First-principles data

Si(111):F with a single F on every topmost Si atom, surface Si atom (bonded to F and 3 Si, and to N of the adsorbate; 1.3 Å below the adsorbate-free surface's top heavy atom) beside intact adsorbed pyridine, coverage 0.87 per nm² / PBEsol ΔSCF on r2SCAN+rVV10 geometries (remark: an idealized termination) / EB(Si 2p3/2) (adsorbate-free surface E_vac = 0, calibrated to one experimental line) 107.25 eV / Si 2p3/2 core-level shift with respect to the substrate line 1.19 eV